Calculated properties

Task: estimate the PET-OMat-S (machine-learned potential) result for Sr2NiI [P21/m].
Answer: formation energy -0.71 eV/atom

Q: What does PET-OMat-S (machine-learned potential) give for ScVMo4 [C2/m]?
A: The formation energy is 0.03 eV/atom.

Task: estimate the DFT (r2SCAN) result for HfTi2N [Cmc21].
Answer: formation energy -1.06 eV/atom

Q: What does MACE-MPA-0 (machine-learned potential) give for Mn2Fe3Ga3 [Pmmm]?
A: The formation energy is -0.12 eV/atom.